Simulation summary

- gas-phase dissociative attachment (e + CuCl(CO) → Cl + Cu(CO)⁻, anion made up of weakly associated fragments): CCSD(T)//ωB97X-D3(BJ) (remark: not checked against measurements; a ground state's spin is unsure) thermochemical threshold energy at 0 K 4.33 eV
- the gas-phase dissociative ionization e⁻ + AsH2(NCO) → AsH2 + NCO⁺ + 2 e⁻: PBE0-D3(BJ)//ωB97X-D3(BJ) (remark: not checked against measurements) thermochemical threshold energy at 0 K 14.89 eV
- gas-phase dissociative ionization e⁻ + Al(EtCp) → Al⁺ + EtCp + 2 e⁻: ωB97M-V//ωB97X-D3(BJ) (remark: not checked against measurements) thermochemical threshold energy at 0 K 9.68 eV
- gas-phase ion-pair formation e⁻ + InMeF → InF⁻ + CH3⁺ + e⁻: ωB97M-V//ωB97X-D3(BJ) (remark: not checked against measurements) thermochemical threshold energy at 0 K 10.06 eV